[hybrid DFT (HSE06)] bixbyite In2O3 (space group #206), substitutional Re impurity at the In site, In site, CN = 6 (O), d_avg = 2.19 Å, M = 1 μB (q = +3), 2 μB (q = +2) (remark: such energies were too low in their lab check): vertical absorption energy for exciting an electron from the defect at charge +2 to the conduction band = 2.01 eV
[optB88-vdW on rev-vdW-DF2 geometries] bare (111)-oriented silver surface, ordered monolayer of C6H6O (R-OH → RO* + ½ H2, R = phenyl), molecules packed at 3.47 per nm², 1 to a cell (remark: this kind of calculation missed its lab check; such changes were mostly too negative; noisy by about 0.05 eV): coating-induced work function change = -0.02 eV
[rev-vdW-DF2] subsurface interstitial C under the Sc-terminated ScSi(010) surface, axes c < a < b, 1.7 C atoms/nm², most stable site 2.15 to 4.3 Å deep (remark: run without spin, though it may be magnetic): vertical position of C above the clean surface's outermost atoms = -3.16 Å, C–Si nearest-neighbour distance = 2.01 Å, C–Sc nearest-neighbour distance = 2.17 Å, net Bader charge of C = -2.11 e
[DFT-PBEsol] anion-site As-doped (8.33%) layered hexagonal Al0.67Sc0.33N, constrained flat, fully relaxed, single Al32Sc16N44As4 SQS (remark: not checked against measurements): energy above the wurtzite phase = 162.6 meV per formula unit
[r2SCAN+rVV10] isolated Pb adatom on Al(100): distance to the closest Al atom at the transition state for the easiest surface hop = 2.76 Å, vertical distance above the clean surface's outermost atom at the saddle of the minimum-barrier hop = 2.20 Å, abs(ms) of the adatom from Hirshfeld partitioning, saddle point of the lowest-barrier hop = 0.00 μB
[HSE06-D3(BJ)//r2SCAN+rVV10] 3C-SiC(001)-2×1, otherwise covered with H, reaction SiHCl3(g) → SiCl3* + H* (dissociative adsorption) at the two atoms of one dimer (bare Si and bare Si), periodic surface cell, 1.52 nm² (remark: r2SCAN+rVV10 missed its lab check on barriers): ΔE‡ (from the adsorbed state) = 0.43 eV, transition state energy with respect to the isolated reactants = -0.33 eV, activation energy of the reverse reaction = 2.95 eV, overall energy barrier (largest rise from any state to a later one) = 0.43 eV
[HSE06 (partly with r2SCAN force constants) + T-matrix and Boltzmann transport] zinc-blende GaAs, P interstitial, -1 charge state, 1 × 10²⁰ defects per cm³, at 300 K within the relaxation time approximation, excluding scattering by free carriers (remark: the same calculation in r2SCAN missed its lab check on dopants that give free carriers; the defect's scattering is probably a little low; from a small supercell, whose images affect the defect strongly): phonon frequency f_50 at 50% of the accumulated κph = 1.5 THz, MFP at the 50% point of the phonon thermal conductivity accumulation function = 82 nm
[r2SCAN on HSE06 geometries] zinc-blende SiGe (space group F-43m), P on Ge's site next to Sb on Si's site, an ordered alloy, charge +1, spin 1/2, about C3v symmetry: integrated spin density summed over all Ge sites = 0.28 electrons, integrated spin density summed over all P sites = 0.25 electrons, integrated spin density summed over all Sb sites = 0.22 electrons, integrated spin density summed over all Si sites = 0.25 electrons
[ωB97X-D3(BJ)] the reactant complex of the gas-phase oxidative addition Rh(CH2CHCH2)(CO) + SiH2Cl2 → Rh(CH2CHCH2)(SiH2Cl)Cl(CO), singlet: distance between the Si and Cl atoms whose bond is broken in the reaction = 2.08 Å, Mayer bond order of the reaction's scissile Si–Cl bond = 1.08, Rh-Si internuclear distance for the bond formed in going from reactants to products = 2.26 Å, Mayer bond order (MBO) of the Rh–Si bond created during the reaction = 0.84, Rh-Cl internuclear distance for the bond formed in going from reactants to products = 3.27 Å, Mayer bond order (MBO) of the Rh–Cl bond created during the reaction = 0.07
[hybrid DFT (HSE06)] wurtzite GaN with Ca on 25% of the cation sites and Nb on 12.5% of the cation sites, stress-free, one quasi-random Ga30Ca12Nb6N48 cell (remark: not checked against measurements): a lattice parameter = 3.366 Å, c-axis lattice parameter = 5.447 Å
[harmonic transition-state theory on optB88-vdW//rev-vdW-DF2] the reaction Ni(CH2CHCH2)2* → Ni(CH2CHCH2)* + CH2CHCH2* on Ni/Si-terminated NiSi(111) precovered with 2.6 N(CH3)2 per nm², 1.16 nm² cell (remark: the same calculation in rev-vdW-DF2 missed its lab check on clean surfaces' barriers; the layer rearranges into a higher form than its reference, and a lower one may exist; no saddle was found on the path; may be too fast, as any rise to the separated fragments isn't counted): 200 °C forward rate constant, log10(k/s⁻¹) = 8.4, 300 °C forward rate constant, log10(k/s⁻¹) = 9.2, 400 °C forward rate constant, log10(k/s⁻¹) = 9.7
[ωB97M-V//ωB97X-D3(BJ)] the gas-phase oxidative addition Pt(CH2CHCH2)2 + CH3OH → PtH(CH2CHCH2)2(CH3O) (remark: this method missed its lab check on activation energies): enthalpy of activation at 298 K (singlet pathway, from separated reactants) = 193.6 kJ/mol
[PBEsol with a finer k-mesh on r2SCAN+rVV10 geometries] shorted capacitor of polar (Pca21) Hf0.5Zr0.5O2 (001) on Ti-ended TiN(111) and under Ta-ended TaN(111), 8 cation planes thick, ordered alloy, rock-salt TiN and rock-salt TaN strained to fit the film, abrupt single-domain model, polarization counted from cubic fluorite, at the top electrode (remark: the same calculation in r2SCAN+rVV10 missed its lab check; an electrode reconstructed; includes any change in the interface's bonding): change in electron Schottky barrier height on polarization reversal (P away from minus toward the electrode) = -0.73 eV
[DFT (r2SCAN)] HfO2 (space group #29), substitutional Si impurity at the Hf site, spin magnetic moments of 0 and 1 μB in charge states 0 and -1, respectively, metastable in charge state 0 (remark: from an extrapolated curve; such values missed their lab check): relaxation energy in charge state -1, from the equilibrium geometry of charge state 0 = 1.64 eV, Huang–Rhys factor in charge state -1, starting from the geometry of charge state 0 = 58
[LAK ΔSCF on r2SCAN geometries] amorphous In-Ga-O with In:Ga = 1:5, Ga atom (with a share of the trapped electrons; neighbours O at 1.82, 1.86 and 1.91 Å; nearest metal Ga at 2.43 Å; 1.27 Å from the defect) at an O vacancy (charge 0; the missing O was bonded to 1 In and 2 Ga; nearest metals Ga at 1.3 Å, Ga at 1.8 Å, In at 2.4 Å, Ga at 3.3 Å and Ga at 3.6 Å) (remark: not checked against measurements; a learned potential made the glass): EB(Ga 2p) − ⟨EB(Ga 2p, defect-free film)⟩ = -1.07 eV
[rev-vdW-DF2] CH3CHC(a) → CH2CHC(a) + H(a) on the Rh(100) facet (remark: not checked against measurements): reaction energy with each species adsorbed separately = -0.05 eV
[PBEsol ΔSCF on HSE06+D3(BJ) geometries] a-HfO2-coated WSe2 monolayer, Se atom (bonded to 3 W at 2.49 to 2.51 Å; 3.5 Å from the defect's centre; 1.4 Å into the monolayer WSe2 from the other interface) at a Se vacancy (charge -2; 1.6 Å into the monolayer WSe2 from the interface) in a stack (remark: atoms' shifts narrowly missed their lab check; one small model of the interface): Se 3d binding energy shift with respect to the same atom without the defect = -0.84 eV, Se 3d ΔBE, initial-state part (with defect minus without, same atom) = -0.93 eV, final-state term of ΔEB(Se 3d) relative to the same atom in the defect-free model = 0.09 eV
[r2SCAN+rVV10] pristine C54 TiSi2(001), C atom (in C9H24N3Ti; bonded to 3 H and N; C-N 1.44 Å) of reacted Ti(NEtMe)4 (split into C9H24N3Ti (on Si and Ti) and C3H8N (on Ti)), θ = 0.64 nm⁻² (remark: the thin slab distorts; the surface is metastable, as it has a lower form; other products may be lower): distance from C to its nearest bonded H neighbour = 1.10 Å, C-H bond length (max) = 1.12 Å, height h above the top non-H atom of the adsorbate-free slab = 2.7 Å
[LAK on r2SCAN geometries] a-In–Ga–Zn–O with cation ratio In:Ga:Zn = 1:1:4, O atom (bonded to 2 In and 2 Zn; 2.58 Å from the defect) at an O vacancy (charge +2; the missing O was bonded to 1 In, 1 Ga and 2 Zn; nearest metals Zn at 2.6 Å, In at 2.6 Å, Ga at 2.7 Å, Zn at 2.8 Å and Ga at 3.2 Å) (remark: such values missed their lab check; a learned potential made the glass): oxygen-17 quadrupolar coupling C_Q = -2.77 MHz
[PW6B95-D3(BJ)//ωB97X-D3(BJ)] gas-phase formation of Ta(NH2)2Br3 and HBr from Ta(NH2)Br4 and NH3 by protonolysis (remark: the same calculation in ωB97M-V missed its lab check on transition metals' reaction enthalpies): ΔHr(T = 298 K) = 47.8 kJ/mol
[r2SCAN-D4/SMD//B3LYP-D4] aqueous oxidation of the Si-H bond of Si(OSiH3)(SiH3)2-H (a cluster model of silicon's native oxide) by H2O2 with F⁻, 3 additional explicit water molecules, 1 M preassociated etchant, stepwise oxidation (remark: this method missed its lab check): activation free energy at 25 °C (largest rise from the reactants or any earlier minimum) = 49.8 kJ/mol, lg(k/s⁻¹) per bond from Eyring theory at 25 °C and c(preassociated etchant) = 1 mol/L = 4.1
[r2SCAN+rVV10//rev-vdW-DF2] the reaction (CH3)2NNH2* → CH3N(CH2)NH2* + H* on Ir(111) precovered with 7.8 CO per nm², 1.03 nm² cell (remark: the same calculation in rev-vdW-DF2 missed its lab check on clean surfaces' barriers; the layer rearranges into a higher form than its reference, and a lower one may exist; any barrier to entering the layer is left out): apparent activation energy relative to the gas-phase reactant = -0.49 eV
[RPBE//rev-vdW-DF2] bond-breaking step CH3OH* → CH3O* + hydrogen adatom on ruthenium (10-15) with a preadsorbed CO density of 8.9 nm⁻², cell cross-section 1.35 nm^2 (remark: not checked against measurements; the layer rearranges into a higher form than its reference, and a lower one may exist; the search may have missed a lower arrangement of the layer): reaction energy with each species adsorbed separately = -0.41 eV
[r2SCAN ΔSCF on r2SCAN+rVV10 geometries] bare Cu(111), C atom (bonded to 3 H and C; one of 3 alike) of intact adsorbed tBuCOOH, coverage 1.14 per nm² (remark: not checked against measurements): initial-state part of the C 1s shift (relative to C bonded to 3 H and C in gaseous tBuCOOH, a mean over 3 such atoms, after adding the adsorbate-free surface's work function) = 0.97 eV
[r2SCAN-D4/SMD//B3LYP-D4 with 12 explicit outer waters] acid dissociation [WO2(C2HO4)(C2H2O4)(OH)(H2O)] ⇌ [WO2(C2HO4)(C2O4)(H2O)]⁻ + H2O + H⁺ in aqueous solution, ligand, in any protonation state: oxalate (remark: the same calculation in ωB97M-V/SMD missed its lab check; the method's mean absolute error on like measurements is 2.6 log units; a species may have a lower form): −log Ka at 25 °C = -5.6
[DFT-PBEsol] Pt (space group #225), freestanding 1.13-nm-thick (111)-oriented thin film, slab of 5 atomic layers, ordered H adlayer (7.5 atoms/nm²) on the top surface: DOS at EF per conductor atom = 2.46 states/(eV atom)
[HSE06+D3(BJ)//r2SCAN+rVV10] Ni monomer on monolayer MoTe2 (remark: the same calculation in r2SCAN+rVV10 missed its lab check on metal adatoms; the adatom is metastable, as it's lower once it enters or rearranges the surface): adatom adsorption energy, E_ads = E(slab+atom) − E(slab) − E(atom) = -2.290 eV
[HSE06-D3(BJ)//r2SCAN+rVV10 with a ωB97M-V cluster correction] (0001)-oriented beta-Si3N4 with surface concentrations of 6.0 NH2/nm2 and 6.0 NH/nm2, reaction N-H* + SiMe2(OMe)2 → N-SiMe2(OMe)* + MeOH (first ligand exchange), slab area 1.50 nm² per cell (remark: r2SCAN+rVV10 missed its lab check on barriers; a higher saddle may lie on the way): intrinsic activation energy (adsorbed state to transition state) = 1.27 eV, ETS relative to the separated reactants = 0.68 eV, reverse barrier from the adsorbed products = 1.09 eV, overall energy barrier including desorption (largest rise from any state to a subsequent one) = 1.27 eV
[ωB97M-V//ωB97X-D3(BJ)] gas-phase dissociative electron attachment e⁻ + ZrCl3(dmae) → ZrCl3⁻ + dmae, dmae: 2-dimethylaminoethoxo (remark: not checked against measurements; a ground state's spin is unsure): minimum energy thermochemically required for the reaction at 0 K = 4.18 eV
[hybrid DFT (HSE06)] HfZrO4 (space group #7), substitutional F impurity at the O site paired with a substitutional Sr impurity at the Hf site, polar orthorhombic phase, Hf and Zr in alternate (001) planes, charge 0, spin 1/2, on the O site with 2 Hf and 1 Zr at a mean 2.11 Å, about C1 symmetry, nucleus: Hf with 7 O at 2.09 to 2.19 Å, 2.12 Å from the atom with the most spin (remark: this charge is never the stable one; the defect's images may have set the spin's place; the isotropic part lacks core polarization): isotropic hyperfine coupling constant of ¹⁷⁷Hf = -14.7 MHz, ¹⁷⁷Hf dipolar HFC A_dip (A∥ = A_iso + 2A_dip) = -0.46 MHz
[PBEsol ΔSCF on r2SCAN+rVV10 geometries] hydroxyl-covered wurtzite-type ZnO(0001) bearing 5.6 bridge-bonded OH groups per square nanometer, N atom (in C5H15N2Sn; bonded to 2 C and Sn, and to Zn of the surface) of the adsorbed product of the step O-H* + SnMe(NMe2)3 → O-SnMe(NMe2)2* + HNMe2, θ = 0.92 nm⁻² (remark: not checked against measurements; the slab has an unscreened polarization field; the product may have lower forms): core-level N 1s binding-energy shift (relative to N bonded to 2 C and Sn in gaseous SnMe(NMe2)3) = -1.80 eV
[ωB97X-D3(BJ)] the reactant complex of the gas-phase oxidative addition Ru(cod)(CO)2 + H2O → RuH(cod)(OH)(CO)2, singlet; cod: 1,5-cyclooctadiene: S − ΣS(free reactants) at 298 K, 1 bar = -138.0 J/(mol K), sum of Hirshfeld atomic charges Σq over the fragment from reactant 1 = -0.15 e